Calculated properties

crystal  symmetry  system  method  remark  residual resistivity [μΩ cm]  residual resistivity per defect concentration [μΩ cm per % of sites]
cubic RuAl  Pm-3m, No. 221  randomly placed Mo atoms on Al sites, Al-site fraction 12%, overall site fraction 6.1/100, no phonons, direction-averaged  r²SCAN + Kubo-Greenwood on PBEsol geometries  not checked against measurements  35.5  5.8
cubic OsSi  Pm-3m, No. 221  randomly placed Os vacancies, Os-site fraction 12%, overall site fraction 6.1/100, no phonons, direction-averaged  LDA + Kubo-Greenwood on PBEsol geometries  not checked against measurements; spin-orbit coupling, which is left out, would probably raise it  33.5  5.5